Calculated properties

r2SCAN, from the optical spectrum gives Cr4Na7O8 (space group P-3m1, #164) (wavelength: 633, thickness: 10) a Drude plasma frequency of 3.26 eV.

r2SCAN, from the optical spectrum predicts that Hf19N18 (space group R-3, #148) (wavelength: 633, thickness: 10) has a Drude plasma frequency of 4.24 eV.

r2SCAN, from the optical spectrum gives RaNbO3 (space group P63/mmc) a Drude plasma frequency of 2.50 eV.

r2SCAN, from the optical spectrum predicts that In2HgPtPd2 (space group Pmc21, #26) has a Drude plasma frequency of 6.30 eV.

r2SCAN, from the optical spectrum gives Ta3ScC4 (space group Pm-3m, #221) a Drude plasma frequency of 6.53 eV.

r2SCAN, from the optical spectrum gives KGa2F6 (space group Fm-3m) a Drude plasma frequency of 3.62 eV.

r2SCAN, from the optical spectrum predicts that IrMgB (space group P6222, #180) has a Drude plasma frequency of 2.06 eV.

r2SCAN+rVV10, from the optical spectrum predicts that Sc2LuSe6 (space group P-3m1, #164) has a Drude plasma frequency of 1.79 eV.

r2SCAN, from the optical spectrum gives Cs14Rb4O7 (space group P-3) (wavelength: 633, thickness: 10) a Drude plasma frequency of 1.77 eV.

r2SCAN+rVV10, from the optical spectrum predicts that GaB4N4 (space group P-6m2, #187) has a Drude plasma frequency of 4.77 eV.

r2SCAN, from the optical spectrum predicts that Ir4Si5 (space group P21/m, #11) has a Drude plasma frequency of 3.53 eV.

r2SCAN, from the optical spectrum gives Au5PdK3 (space group P-3m1, #164) a Drude plasma frequency of 4.13 eV.

r2SCAN, from the optical spectrum predicts that Ru3TiO8 (space group Immm, #71) has a Drude plasma frequency of 1.99 eV.

r2SCAN, from the optical spectrum gives Mg2SiB6 (space group P6/mmm, #191) a Drude plasma frequency of 6.91 eV.

r2SCAN, from the optical spectrum gives La4Nb4W5O27 (space group P4/mmm) (wavelength: 633, thickness: 10) a Drude plasma frequency of 3.25 eV.

r2SCAN+rVV10, from the optical spectrum gives Na2Ca2N (space group R-3m) a Drude plasma frequency of 4.10 eV.

r2SCAN+rVV10, from the optical spectrum predicts that NdPrTe2 (space group P63mc, #186) has a Drude plasma frequency of 2.48 eV.

r2SCAN, from the optical spectrum gives Ga8Ge (space group Fmmm) a Drude plasma frequency of 9.53 eV.

r2SCAN, from the optical spectrum predicts that NbWO4F2 (space group P4/mmm) has a Drude plasma frequency of 3.51 eV.

r2SCAN, from the optical spectrum gives Nb4Fe2Sr3O11 (space group P4/mmm, #123) (wavelength: 633, thickness: 10) a Drude plasma frequency of 2.83 eV.

r2SCAN, from the optical spectrum gives InNi2Ca5 (space group I4/mcm, #140) a Drude plasma frequency of 1.97 eV.

r2SCAN, from the optical spectrum predicts that BiCa4Sb3 (space group Pm-3m, #221) has a Drude plasma frequency of 3.66 eV.

r2SCAN, from the optical spectrum gives tungsten digermanide (WGe2) (space group I4/mmm, #139) a Drude plasma frequency of 2.95 eV.

r2SCAN, from the optical spectrum predicts that LaCaO2 (space group I41/amd, #141) has a Drude plasma frequency of 4.83 eV.

r2SCAN, from the optical spectrum gives Sr2RhCd (space group Fm-3m) a Drude plasma frequency of 4.92 eV.

r2SCAN, from the optical spectrum predicts that Hf2CaN3 (space group Pnma, #62) has a Drude plasma frequency of 4.66 eV.

r2SCAN, from the optical spectrum predicts that ScMg4O5 (space group R-3m, #166) has a Drude plasma frequency of 2.05 eV.

r2SCAN+rVV10, from the optical spectrum predicts that TiAlN2 (space group P4/nmm, #129) has a Drude plasma frequency of 4.76 eV.

r2SCAN, from the optical spectrum gives Zr7Sc20N26 (space group R3m, #160) (wavelength: 555, thickness: 200) a Drude plasma frequency of 3.90 eV.

r2SCAN, from the optical spectrum predicts that Ta3SrO8 (space group Cmmm, #65) has a Drude plasma frequency of 2.71 eV.

r2SCAN, from the optical spectrum predicts that RuZr9 (space group P4/m, #83) has a Drude plasma frequency of 3.80 eV.

r2SCAN, from the optical spectrum gives Li2MgGa (space group P-43m) a Drude plasma frequency of 6.26 eV.